Crystal  Space group  System  Method  Density of states within about 0.4 eV of the Fermi level [states/eV per atom]
La2PdAu3Ge4  C222  Cd substituting for Au (4-fold site), 1 in 9  DFT-r2SCAN  0.367